First-principles data

formula  space group  functional  result
C₁₆H₄F₆P₂Te₂  P-1, triclinic  rVV10  formation energy -0.28 eV/atom
SrBaS₂O₈  P-3m1, trigonal  PBEsol  bulk modulus 53 GPa